Calculated properties

Calculations on the reaction I2* → 2 I* on W(110) with RPBE//rev-vdW-DF2 (remark: no saddle, as the path falls straight to the products; a reactant or product has no intact minimum) yield an energy of the highest point on the proposed path relative to the gas-phase reactant of -1.68 eV. With rev-vdW-DF2, we obtain for dissociation of adsorbed Si2H6 into 2 SiH3* on Si-terminated tetragonal WSi2(112) precovered with 8.0 Cl atoms nm⁻² (slab cell with a surface area of 1.24 nm²) (remark: this method missed its lab check on clean surfaces' barriers; the layer has a lower arrangement that the search missed; the surface itself rearranges; may include a further rebuilding of the surface; no saddle, and the path may rise further) an energy of the highest point on the proposed path relative to the gas-phase reactant of 2.58 eV. Calculations on the reaction Cu(hfac)2* → Cu(hfac)* + hfac* on Al/Cu-terminated θ-CuAl2(101) (hfac: hexafluoroacetylacetonate) with r2SCAN+rVV10//rev-vdW-DF2 (remark: the same calculation in rev-vdW-DF2 missed its lab check; the program warned about an electronic state; it probably has a faster way to split; no saddle was found on the path; further bonds break past the saddle) yield an energy of the highest point on the proposed path relative to the gas-phase reactant of -4.06 eV. Calculations on the reaction SiH2I2* → SiH2I* + I* on Ni/Si-terminated NiSi(111) precovered with 1.9 acac per nm² (1.54 nm² cell, acac: acetylacetonate) with r2SCAN+rVV10//rev-vdW-DF2 (remark: the same calculation in rev-vdW-DF2 missed its lab check on clean surfaces' barriers; any barrier to entering the layer is left out; no saddle was found on the path) yield an energy of the highest point on the proposed path relative to the gas-phase reactant of -0.56 eV. Calculations on MoO2Br2* dissociation into MoOBr2* and O* on Si-terminated Mo3Si(110) with 7.4 preadsorbed Br atoms per nm² (slab cell with a surface area of 1.35 nm²) with RPBE//rev-vdW-DF2 (remark: the layer rearranges into a higher form than its reference, and a lower one may exist; any barrier to entering the layer is left out; no saddle, and the path may rise further) yield an energy of the highest point on the proposed path relative to the gas-phase reactant of 3.04 eV.